DFT results

A P atom (bonded to 3 H, and to 2 Co of the surface) of intact adsorbed PH3 on clean (0001) surface of cobalt (coverage 1.19 per nm²) was studied in r2SCAN ΔSCF on r2SCAN+rVV10 geometries (remark: its lab check passed, but had no case like this; at best metastable, as a reacted form is lower), where its P 2p3/2 BE (vs. E$_F$, one-point calibration to experiment) equals 130.33 eV.